First-principles data

According to HISS, model 2 of an O vacancy with added 2 H near the a-SiO₂/a-InGaZnO₄ interface (1.3 Å from interface 2 on the amorphous InGaZnO₄ side) (remark: one site in one model; shallow levels aren't counted; the passivant doesn't stay bonded at the defect) has a lowest-formation-energy charge state with the Fermi level at the valence band edge of amorphous InGaZnO₄ of 4 e and a stable charge state at the CBM of amorphous InGaZnO₄ of 2 e. According to r2SCAN-D4//PBE0-D3(BJ), the gas-phase reaction TaF5 + NH3 → TaF4(NH2) + HF (remark: not checked against measurements; the saddle lies below the separated products; the barrier from the reactants' complex may be much higher) has a one-step activation enthalpy at 298 K relative to the separated reactants of 45.3 kJ mol⁻¹. At the RPBE//r2SCAN+rVV10 level, the reaction Y(acac)2* + F* + Hacac(g) → Y(acac)3* + HF(g) at a top Y atom (originally bonded to 8 F) on (010) facet of YF₃ (periodic surface cell, 1.66 nm² in area) (remark: not checked against measurements; a state may be metastable) shows an energy change on ligand uptake of 2.00 eV. According to RPBE + transition-state theory with r2SCAN vibrations, W₅Si₃ [I4/mcm, #140] (0.2 at.% W-rich) (remark: the same calculation in r2SCAN missed its lab check on diffusion in compounds; leaves out a mechanism that could be faster; a lower path may exist) has an E_a of W net-transport diffusivity (not tracer) at 300 °C, ∥ c of 3.21 eV, a log10 D_W (cm²/s) at 100 °C, ∥ c, net transport, not tracer of -44.0, a log10 D_W (cm²/s) at 300 °C, ∥ c, net transport, not tracer of -28.9 and a log10 D_W (cm²/s) at 400 °C, ∥ c, net transport, not tracer of -24.7. At the ωB97M-V//r2SCAN+rVV10 level, the reaction O-H* + HfCp2Cl2 → O-Hf(C5H5)2Cl* + HCl (HfCp2Cl2 = dichlorobis(cyclopentadienyl)hafnium) at a full inhibitor layer of bis(dimethylamino)dimethylsilane (bound by SiMe2(NMe2)2 + H* → SiC4H12N* + C2H7N; 1.7 per nm²) on a-HfO₂ with a surface OH coverage of 6.7 per nm² (1.19 nm² of surface per supercell) (remark: not checked against measurements; one patch of a glass that a learned potential made) shows a reaction energy from the separated reactants to the separated products of 0.85 eV. According to PBEsol ΔSCF on r2SCAN+rVV10 geometries, an F atom (bonded to S, and to Al of the surface) of intact adsorbed SF6 on bare alpha-Al₂O₃ (0001) (surface concentration Γ = 0.73 nm⁻²) (remark: not checked against measurements; less sure, as electrons probably drifted into a level that the hole pulls down) has a F 1s core-electron binding energy shift (ΔCEBE) relative to F bound to S in an isolated SF₆ molecule of -0.51 eV. At the a mean-field microkinetic model on rev-vdW-DF2 (worse than guessing on published processes) level, thermal ALD of NiAl on Al/Ni-terminated NiAl(110) from Ni(iPr-dad)2, then Al(N(CH3)2)3, then H2 (doses: 10 Pa for 2 s then 100 Pa for 10 s then 100 Pa for 10 s, with 5 s purges, iPr-dad: 1,4-diisopropyl-1,4-diazabutadiene) (remark: this model missed its lab check; the model has no sink for the precursor's carbon, so any that stays limits growth; the cycles deposit an excess of the co-reactant's metal, with solid AlN favoured; the co-reactant alone keeps depositing its own metal) shows a net growth per cycle of aluminum at a deposition temperature of 300 °C of 11 atoms/nm² and a net growth per cycle of nickel at a deposition temperature of 300 °C of 0.036 atoms/nm². According to r2SCAN on r2SCAN+rVV10 geometries, a Pbcn ZrO₂ (001) slab in vacuum (6 cation layers) (orientation given for a 5.0 × 5.6 × 5.2 Å bulk cell, each surface carrying 2 adsorbed H₂O per 28 Å²) (remark: not checked against measurements; the Pbcn crystal isn't quite a minimum; it may have no barrier to the lower form; only metastable) has a relative energy (references: bulk monoclinic P21/c and free H₂O, 0 K) of 54.7 meV per cation. According to TASK on r2SCAN geometries, P63mc ZnO containing 1.2×10²¹ cm⁻³ of F_O substitutional defects (2.78% of O sites) (regularly spaced neutral dopants, constrained to the pristine r2SCAN cell, no SO coupling) (remark: not checked against measurements) has an electron–dopant scattering potential (rms matrix element × cell volume) for states 0.60 Å⁻¹ apart and 1.05 eV from the band edge of 35 eV Å³. According to r2SCAN+rVV10, a surface Si atom (bonded to 3 N, and to O of the adsorbate; 0.3 Å below the adsorbate-free surface's top heavy atom) beside intact adsorbed acetylacetone (enol) on bare β-Si3N4(0001) (coverage 0.67 per nm²) (remark: the surface is metastable, as it has a lower form; at best metastable, as a reacted form is lower) has a smallest bond length d(Si–N) of 1.71 Å, a largest bond length d(Si–N) of 1.77 Å and a Si–O(ads) bond length of 1.70 Å. At the LAK on r2SCAN geometries level, an In atom (bonded to 5 O; 2.66 Å from the defect) at an O vacancy holding one H (charge +1; as H on metal; the missing O was bonded to 1 In and 2 Ga; nearest metals Ga at 2.1 Å, Ga at 2.5 Å, In at 3.1 Å, Ga at 3.2 Å and Ga at 3.6 Å) in non-crystalline In-Ga oxide of metal composition In:Ga = 2:1 (remark: such values missed their lab check, which had only other elements; a learned potential made the glass) shows a ¹¹⁵In quadrupolar coupling constant C_Q of 187 MHz. According to LAK on r2SCAN geometries, an O atom (neighbours Ga at 1.86 Å (which has 4 O), Zn at 1.95 Å (4 O), In at 2.19 Å (5 O); H at 1.76 Å; 1.76 Å from the defect) with the most spin in its sphere at an O vacancy holding two H (charge +1; as two H on metals; the missing O was bonded to 2 In, 1 Ga and 1 Zn; nearest metals Ga at 1.7 Å, Zn at 2.0 Å, In at 2.6 Å, In at 2.9 Å and Ga at 3.1 Å) in InGaZnO₄ (amorphous, low density, 5.53 g/cm³) (remark: a learned potential made the glass; the structure isn't a minimum in HSE06; this form is never the stable one in HSE06) has a ¹⁷O Fermi contact term of -128 MHz, a ¹⁷O hyperfine tensor eigenvalue closest to zero of -79.0 MHz, a ¹⁷O hyperfine tensor eigenvalue of second-largest magnitude of -81.0 MHz and a largest-magnitude ¹⁷O A-tensor principal component of -225 MHz.